Zr$_{2}$Rh$_{2}$AsP [P$\bar{4}$m2] | HLE16 (remark: doubtful) | effective mass of electrons: 0.42 m_0
lithium barium strontium antimonide Li$_{2}$BaSrSb$_{2}$ [P$\bar{3}$m1], using the Li$_{2}$BaCaSb$_{2}$ cell parameters | AM05 (remark: without LO-TO splitting) | highest optical phonon frequency at Γ: 368 1/cm
Nb5Mo [P4/mmm] | r²SCAN+SOC | DOS within ~0.2 eV of E$_{F}$: 1.138 states/eV per atom
Heusler Co2MnGa [Fm-3m] | HSE12 (remark: doubtful) | volume per atom: 13.8 Å³/atom
cesium rubidium lithium telluride CsRbLi$_{2}$Te$_{2}$ [P4mm] | AM05 | directional harmonic mean hole mass ⟨1/m$_{h}$*⟩⁻¹: 0.742 m_0
Sc$_{2}$IrCu intermetallic [Fm$\bar{3}$m] | HSE06 hybrid DFT (remark: without LO-TO splitting) | highest optical phonon frequency at Γ: 273 1/cm
BiSb3O8 [C2] | B3LYP | calculated minimum vertical band gap: 4.324 eV
LiCuIn2Te4 [I-42m] | HSE06 hybrid DFT | calculated electronic band gap: 1.19 eV
calcium actinium oxide CaAc$_{2}$O$_{4}$ [I4/mmm] | r2SCAN meta-GGA | volume per atom: 17.0 Å³/atom
lithium iron fluoride LiFeF$_{4}$ [I$\bar{4}$] | r2SCAN meta-GGA | maximum site-projected spin moment: 3.977 μB
SrBrI [P4/nmm] | PET-OMat-S (machine-learned potential) | volume per atom: 35.9 Å³/atom
In$_{3}$SiCN$_{3}$ [Pm] | DFT (PBEsol) | effective mass of electrons: 0.13 m_0
lanthanum cuprate [Cmce] | HSE06 hybrid DFT | DOS within ~0.4 eV of E$_{F}$: 0.108 states/eV per atom
MgHgSe2 [P-4m2] | DFT (PBEsol) | volume per atom: 27.5 Å³/atom
tantalum tungsten nitride TaWN [P31m] | r2SCAN meta-GGA | formation energy: -0.55 eV/atom
lithium palladium hydride LiPd$_{2}$H [Fd$\bar{3}$m] | MACE-MPA-0 (machine-learned potential) | bulk modulus: 62 GPa